amorphous InGaZnO4 (cooled at 270 K/ps), O atom (bonded to 2 In, 1 Ga and 1 Zn; 3.88 Å from the defect) at an O vacancy (charge 0; the missing O was bonded to 1 In, 1 Ga and 2 Zn; nearest metals Zn at 1.8 Å, Ga at 1.9 Å, In at 2.0 Å, Zn at 2.5 Å and Zn at 3.7 Å) / r²SCAN (remark: such values missed their lab check; a learned potential made the glass) / ¹⁷O quadrupole coupling constant (C_Q) 2.45 MHz / electric-field-gradient (EFG) asymmetry η 0.52